DFT results

compound	symmetry	functional	magnetic polarization J [T]	spin polarization ratio at the Fermi level [%]
Y6RuIn2	Pmm2	r²SCAN	0.095	21
EuCd11	I41/amd	r²SCAN	0.30	8
KCuMnSe2S	Cmcm	r²SCAN	0.28	73
Cs2NaMnBr6	P-3m1	r2SCAN+U+rVV10	0.14	100